First-principles data

| Crystal | Space group | Method | Result |
|---|---|---|---|
| La3Zn2Si2 | C2/m | DFT (r2SCAN) | La 5d projected DOS at the Fermi level (states/eV per La atom) 0.90; La 4f projected DOS at the Fermi level (states/eV per La atom) 0.10; Zn 3d projected DOS at the Fermi level (states/eV per Zn atom) 0.012; Si 3p projected DOS at the Fermi level (states/eV per Si atom) 0.24 |
| La4SiSbS2 | P2/m | r²SCAN+rVV10 | La 5d projected DOS at the Fermi level (states/eV per La atom) 0.42; La 4f projected DOS at the Fermi level (states/eV per La atom) 0.065; Si 3p projected DOS at the Fermi level (states/eV per Si atom) 0.16; Sb 5s projected DOS at the Fermi level (states/eV per Sb atom) 0.001; Sb 5p projected DOS at the Fermi level (states/eV per Sb atom) 0.087; S 3p projected DOS at the Fermi level (states/eV per S atom) 0.046 |
| Ca4Ga3Ge | Pmm2 | DFT (r2SCAN) | Ca 3d projected DOS at the Fermi level (states/eV per Ca atom) 0.37; Ga 4s projected DOS at the Fermi level (states/eV per Ga atom) 0.023; Ga 4p projected DOS at the Fermi level (states/eV per Ga atom) 0.65; Ge 4s projected DOS at the Fermi level (states/eV per Ge atom) 0.014; Ge 4p projected DOS at the Fermi level (states/eV per Ge atom) 0.23 |
| Sr3ZnAl4 | Pmmn | DFT (r2SCAN) | Sr 4d projected DOS at the Fermi level (states/eV per Sr atom) 0.30; Zn 3d projected DOS at the Fermi level (states/eV per Zn atom) 0.005; Al 3p projected DOS at the Fermi level (states/eV per Al atom) 0.19 |
| Cu6GaAl3 | P21/m | DFT (r2SCAN) | Cu 3d projected DOS at the Fermi level (states/eV per Cu atom) 0.076; Ga 4s projected DOS at the Fermi level (states/eV per Ga atom) 0.066; Ga 4p projected DOS at the Fermi level (states/eV per Ga atom) 0.31; Al 3p projected DOS at the Fermi level (states/eV per Al atom) 0.26 |
| TbCuIn | P-62m | DFT (r2SCAN) | Tb 5d projected DOS at the Fermi level (states/eV per Tb atom) 0.59; Cu 3d projected DOS at the Fermi level (states/eV per Cu atom) 0.063; In 5s projected DOS at the Fermi level (states/eV per In atom) 0.019; In 5p projected DOS at the Fermi level (states/eV per In atom) 0.27 |
| Zn2In | P63/mmc | DFT (r2SCAN) | Zn 3d projected DOS at the Fermi level (states/eV per Zn atom) 0.009; In 5s projected DOS at the Fermi level (states/eV per In atom) 0.15; In 5p projected DOS at the Fermi level (states/eV per In atom) 0.37 |
| La3Pd7Ge2 | I4/mmm | DFT (r2SCAN) | La 5d projected DOS at the Fermi level (states/eV per La atom) 0.64; La 4f projected DOS at the Fermi level (states/eV per La atom) 0.066; Pd 4d projected DOS at the Fermi level (states/eV per Pd atom) 0.23; Ge 4s projected DOS at the Fermi level (states/eV per Ge atom) 0.029; Ge 4p projected DOS at the Fermi level (states/eV per Ge atom) 0.64 |